DFT results

Task: estimate the TASK on r2SCAN geometries result for As-doped SnO₂ (P42/mnm, 6.25% of Sn sites substituted, 1.7×10²¹ cm⁻³) (periodic array of neutral dopants, at the undoped r2SCAN lattice, no spin-orbit coupling) (remark: not checked against measurements; the mass is rough, as the band is strongly mixed).
Answer: band velocity relative to the undoped band's (corrected for the array's band folding, at the Fermi surface) 0.96

Q: What does transition-state theory on HSE06-D3(BJ)//r2SCAN+rVV10 give for the reaction Mo(CO)6 → Mo(CO)5* + CO at a full inhibitor layer of pivalic acid (bound by tBuCOOH + OH* → C5H9O2* + H2O; 2.8 per nm²), less one molecule per cell, on a-SiO₂ with a surface OH coverage of 4.1 per nm² (1.45 nm² cell, gas at 10 Pa) (remark: not checked against measurements; one patch of a glass that a learned potential made; the slab has a lower form; with estimated vibrations)?
A: The log10 of the net rate per site in s⁻¹, ignoring competing reactions (150 °C) is -8.3, the log10 of the net rate per site in s⁻¹, ignoring competing reactions (250 °C) is -6.6 and the log10 of the net rate per site in s⁻¹, ignoring competing reactions (350 °C) is -5.5.

Q: What does DFT-r2SCAN give for cubic silicon (Fd3̄m, #227) (in shear on (111) along [1-10], other stresses relaxed)?
A: The shortest Si-Si distance (among the unstrained crystal's neighbours, at the highest stress) is 2.32 Å and the longest Si-Si distance (among the unstrained crystal's neighbours, at the highest stress) is 2.42 Å.

Q: What does PBEsol (partly with r2SCAN force constants) + T-matrix and Boltzmann transport give for a substitutional Ni impurity at the Ga site (Ni_Ga) in beta-gallium(III) oxide (C2/m, #12) (octahedral Ga site, charge -1, 2 unpaired electrons, no free-carrier scattering, 1e20 defects/cm³, averaged over directions) (remark: the same calculation in r2SCAN missed its lab check on dopants that give free carriers; the defect's scattering is probably a little low; leaves out scattering by the defect's spin or reorientation)?
A: The lattice thermal conductivity at 300 K (free paths limited by boundaries to 20 nm) is 5.63 W/(m K), the lattice thermal conductivity at 300 K (free paths limited by boundaries to 100 nm) is 9.15 W/(m K) and the lattice thermal conductivity at 300 K (free paths limited by boundaries to 1000 nm) is 13.7 W/(m K).

Task: estimate the DFT-r2SCAN result for an O atom (bonded to 1 In and 3 Zn; 3.67 Å from the defect) at interstitial H (charge -1; as a hydroxyl; nearest metals Ga at 2.3 Å, Zn at 2.4 Å, Zn at 2.7 Å, Ga at 2.8 Å and In at 2.9 Å) in low-density amorphous InGaZnO₄ (5.53 g/cm³) (remark: not checked against measurements; a learned potential made the glass; metals trap two of the electrons, and in HSE06 such forms are almost never as stable as charge +1; without the cell's charged background, about 0.2 eV higher per unit of positive charge; with the core hole its sign may differ).
Answer: initial-state O 1s binding-energy shift (relative to its element's mean in the defect-free film) 0.02 eV and initial-state O 1s binding-energy shift (relative to the same atom without the defect) -0.10 eV

Task: estimate the HSE06 on r2SCAN geometries result for an O atom (bonded to 3 In and 1 Ga; 3.16 Å from the defect) at interstitial H (charge -1; as H on metal; nearest metals Ga at 1.6 Å, In at 2.2 Å, Zn at 2.5 Å, In at 3.4 Å and Ga at 3.5 Å) in amorphous In-Ga-Zn oxide (In:Ga:Zn = 1:1:4) (remark: such values missed their lab check; a learned potential made the glass; usually not the lowest form at this charge; includes a lasting rearrangement of the glass).
Answer: quadrupole coupling C_Q of ¹⁷O 2.11 MHz

Q: What does transition-state theory on r2SCAN+rVV10 give for the reaction Ru(tmm)(CO)3 → Ru(tmm)(CO)2* + CO* (Ru(tmm)(CO)3 = tricarbonyl(trimethylenemethane)ruthenium) at a full inhibitor layer of methanesulfonic acid (bound by MeSO3H → CH3SO3* + ½ H2; 5.7 per nm²), less one molecule per cell, on clean Ru(0001) (1.57 nm² cell, gas at 10 Pa) (remark: not checked against measurements; a structure isn't fully relaxed; a surface atom is drawn up, over an unknown barrier; from a constrained structure, not a true saddle; the inhibitors move aside, over an unknown barrier; with estimated vibrations)?
A: The log10 of the prefactor of the reaction from the adsorbed state in s⁻¹ (250 °C) is 12.5 and the log10 of the rate constant of the reaction from the adsorbed state in s⁻¹ (250 °C) is -25.7.

Task: estimate the ωB97M-V/SMD//B3LYP-D4 result for the intermediate in the aqueous cleavage of the Ti-N bond of Ti(OOH)(OH)2-NHTi(OH)3 (a cluster model of titanium nitride in peroxide) by HCl (3 further explicit waters, etchant at 1 mol/L, its parts already together, a path on which the metal first binds the new group; at this point: with the bond whole and a new group other than water on the metal).
Answer: Ti-N Wiberg bond order (bond to the leaving group) 0.49, intrinsic atomic orbital charge on the central Ti 1.31 e, intrinsic atomic orbital charge on the leaving N -0.93 e and Ti-Cl Wiberg bond order (new bond) 0.62

Task: estimate the r2SCAN with HSE06 band edges result for a B interstitial (Bᵢ) in orthorhombic ordered Hf₀.₅Zr₀.₅O₂ (Cmmm, #65) (remark: a lower state may be missing; the carriers may be the host's own; a charge may not be stable; a further charge may be stable).
Answer: lowest stable charge -5 e

Task: estimate the DFT-PBEsol result for Rh/Rh(111), single adatom at a B-type step with alternating Rh and Mg edge atoms (remark: the adatom is metastable, as it's lower once it enters or rearranges the surface; the added element's arrangement is assumed).
Answer: distance to the nearest Rh atom (at the step's foot) 2.47 Å, Bader charge (at the step's foot) -0.26 e and magnitude of its Hirshfeld spin moment (at the step's foot) 0.00 μB

Q: What does DFT-HSE06 give for a substitutional Os impurity at the Hf site (Os_Hf) in monoclinic hafnia (net spin 3 μB at charge +1 and 2 μB at charge 0) (remark: such energies were too low in their lab check)?
A: The vertical emission energy if radiative (electron capture at charge +1) is 2.21 eV and the vertical photoionization energy (electron release from charge 0) is 3.88 eV.

Task: estimate the optB88-vdW//r2SCAN+rVV10 result for the reaction Mo(PhEt)2 → Mo(PhEt)* + PhEt (Mo(PhEt)2 = bis(ethylbenzene)molybdenum) on amorphous Si₃N₄ with 4.3 NH₂ and 4.3 NH per 100 Å² of surface (1.16 nm² cell) (remark: r2SCAN+rVV10 missed its lab check on barriers; a lower path may exist; crowded by its periodic images; from a constrained structure, not a true saddle; its edge-sharing tetrahedra may be unusually reactive; one patch of a glass that a learned potential made; the slab has a lower form).
Answer: activation barrier (from the adsorbed state) 1.74 eV

Task: estimate the r2SCAN-D4//ωB97X-D3(BJ) result for the reaction TeBr₄(g) → TeBr₃(g) + Br(g) (remark: not checked against measurements).
Answer: bond dissociation energy at 0 K 1.85 eV

Q: What does DFT-PBEsol give for an α-In2Se3-type monolayer of In2S3 (at +1% biaxial strain, relaxed from a polar start, fourfold metal below and sixfold above) (remark: not checked against measurements)?
A: The lattice constant is 3.899 Å, the thickness between its outer atomic planes is 6.30 Å, the height of the middle anion above the metals' mean is 0.398 Å, the out-of-plane 2D polarization (positive upward) is -13.13 pC/m, the electrostatic potential step (vacuum above minus below) is -1.483 V and the mean in-plane 2D stress (positive if tensile) is 1.06 N/m.

Q: What does harmonic transition-state theory on r2SCAN+rVV10//rev-vdW-DF2 give for the reaction SiHF3* → SiHF2* + F* on Ni/Si-terminated NiSi(010) (axes b < a < c) (remark: the same calculation in rev-vdW-DF2 missed its lab check on barriers; the saddle has no imaginary mode on a rigid slab)?
A: The log10 of the forward rate constant in s⁻¹ (200 °C) is 10.3, the log10 of the forward rate constant in s⁻¹ (300 °C) is 10.6, the log10 of the forward rate constant in s⁻¹ (400 °C) is 10.8, the log10 of the backward rate constant in s⁻¹ (300 °C, per site at unit coverages) is 4.8 and the log10 of the reaction probability per collision from the gas (300 °C) is -0.6.

Task: estimate the harmonic transition-state theory on optB88-vdW//rev-vdW-DF2 result for MoF₂* → MoF* + F* on Mo(110) precovered with 6.2 I/nm² (1.12 nm² cell) (remark: the same calculation in rev-vdW-DF2 missed its lab check on clean surfaces' barriers; the saddle has no imaginary mode on a rigid slab).
Answer: log10 of the forward rate constant in s⁻¹ (200 °C) 7.9, log10 of the forward rate constant in s⁻¹ (300 °C) 8.8, log10 of the forward rate constant in s⁻¹ (400 °C) 9.4 and log10 of the backward rate constant in s⁻¹ (300 °C, per site at unit coverages) 7.0